Calculated properties

InGaZnO4 in the amorphous phase, In atom (bonded to 5 O; 3.50 Å from the defect) at interstitial H (charge -1; as H on metal; nearest metals Ga at 1.5 Å, Zn at 2.3 Å, Ga at 2.5 Å, Ga at 2.9 Å and Zn at 3.0 Å); r2SCAN (remark: such values missed their lab check, which had only other elements; a learned potential made the glass; the structure isn't a minimum in HSE06; usually not the lowest form at this charge); quadrupole coupling C_Q of ¹¹⁵In 206 MHz; field-gradient asymmetry η 0.57
amorphous In-Zn oxide (In:Zn = 1:2), In atom (bonded to 6 O at 2.14 to 2.27 Å) (the higher in coupling of 2 such), defect-free, quenched sample 2; HSE06 on r²SCAN geometries (remark: such values missed their lab check, which had only other elements; a learned potential made the glass); quadrupole coupling C_Q of ¹¹⁵In 113 MHz
amorphous InGaZnO_x (In/Ga/Zn molar ratio 3/1/1), In atom (bonded to 5 O; 3.50 Å from the defect) at an O vacancy holding two H (charge 0; as two H on metals; the missing O was bonded to 1 In and 3 Zn; nearest metals Zn at 1.9 Å, Zn at 2.1 Å, In at 2.1 Å, Zn at 2.8 Å and Zn at 3.3 Å); LAK on r²SCAN geometries (remark: such values missed their lab check, which had only other elements; a learned potential made the glass; the sign means little, as η is near 1); quadrupole coupling C_Q of ¹¹⁵In 276 MHz
In2O3 in the amorphous phase, In atom (bonded to 5 O at 2.05 to 2.20 Å), defect-free, quenched sample 3; HSE06 on r²SCAN geometries (remark: such values missed their lab check, which had only other elements; a learned potential made the glass); quadrupole coupling C_Q of ¹¹⁵In -195 MHz
amorphous InGaZnO_x (In/Ga/Zn molar ratio 2/1/1), In atom (with a share of the trapped electrons; neighbours O at 2.12, 2.19, 2.26 and 2.32 Å; nearest metal Ga at 2.67 Å; 1.79 Å from the defect) at an O vacancy (charge 0; the missing O was bonded to 3 In and 1 Ga; nearest metals In at 1.8 Å, Ga at 1.9 Å, In at 2.6 Å, In at 3.4 Å and In at 3.6 Å); HSE06 on r²SCAN geometries (remark: such values missed their lab check, which had only other elements; a learned potential made the glass); quadrupole coupling C_Q of ¹¹⁵In 334 MHz; field-gradient asymmetry η 0.71
amorphous InGaZnO_x (In/Ga/Zn molar ratio 2/1/2), In atom (bonded to 6 O; to 5 O without the defect; 3.17 Å from the defect) at interstitial H (charge -1; as H on metal; nearest metals Ga at 1.7 Å, In at 1.9 Å, In at 3.0 Å, Ga at 3.0 Å and In at 3.2 Å); HSE06 on r²SCAN geometries (remark: such values missed their lab check, which had only other elements; a learned potential made the glass; usually not the lowest form at this charge); quadrupole coupling C_Q of ¹¹⁵In -254 MHz
amorphous InGaZnO_x (In/Ga/Zn molar ratio 2/2/1), In atom (bonded to 5 O at 2.07 to 2.25 Å), defect-free, quenched sample 1; HSE06 on r²SCAN geometries (remark: such values missed their lab check, which had only other elements; a learned potential made the glass); quadrupole coupling C_Q of ¹¹⁵In 327 MHz
amorphous InGaZnO_x (In/Ga/Zn molar ratio 4/1/1), In atom (with a share of the trapped electrons; neighbours O at 2.09, 2.09 and 2.11 Å; nearest metal Ga at 2.61 Å; 2.21 Å from the defect) at an O vacancy holding one H (charge -1; as H on metal; the missing O was bonded to 3 In and 1 Ga; nearest metals In at 2.2 Å, In at 2.2 Å, Ga at 2.6 Å, In at 2.9 Å and In at 3.0 Å); LAK on r²SCAN geometries (remark: such values missed their lab check, which had only other elements; a learned potential made the glass; metals trap two of the electrons, and in HSE06 such forms are almost never as stable as charge +1; includes a lasting rearrangement of the glass); quadrupole coupling C_Q of ¹¹⁵In 177 MHz; field-gradient asymmetry η 0.73
amorphous InGaZnO_x (In/Ga/Zn molar ratio 4/2/3), In atom (bonded to 6 O; 3.97 Å from the defect) at interstitial H (charge +1; as a hydroxyl; nearest metals Zn at 2.4 Å, Zn at 2.5 Å, Ga at 2.6 Å, In at 2.7 Å and In at 2.8 Å); r2SCAN (remark: such values missed their lab check, which had only other elements; a learned potential made the glass; the sign means little, as η is near 1); quadrupole coupling C_Q of ¹¹⁵In -150 MHz; field-gradient asymmetry η 0.92
amorphous InGaZnO_x (In/Ga/Zn molar ratio 10/1/1), In atom (bonded to 6 O at 2.11 to 2.28 Å), defect-free, quenched sample 3; LAK on r²SCAN geometries (remark: such values missed their lab check, which had only other elements; a learned potential made the glass); quadrupole coupling C_Q of ¹¹⁵In 69 MHz
amorphous indium-gallium oxide (3:1 In:Ga), In atom (bonded to 6 O at 2.11 to 2.53 Å), defect-free, quenched sample 4; HSE06 on r²SCAN geometries (remark: such values missed their lab check, which had only other elements; a learned potential made the glass); quadrupole coupling C_Q of ¹¹⁵In 257 MHz
amorphous indium-gallium oxide (1:1 In:Ga), In atom (with a share of the trapped electrons; neighbours O at 2.09, 2.11, 2.11 and 2.13 Å; nearest metal In at 2.83 Å; 2.08 Å from the defect) at an O vacancy holding one H (charge -1; as H on metal; the missing O was bonded to 2 In and 1 Ga; nearest metals In at 1.8 Å, In at 2.1 Å, Ga at 2.1 Å, In at 3.7 Å and Ga at 3.7 Å); r2SCAN (remark: such values missed their lab check, which had only other elements; a learned potential made the glass; metals trap two of the electrons, and in HSE06 such forms are almost never as stable as charge +1); quadrupole coupling C_Q of ¹¹⁵In 221 MHz; field-gradient asymmetry η 0.57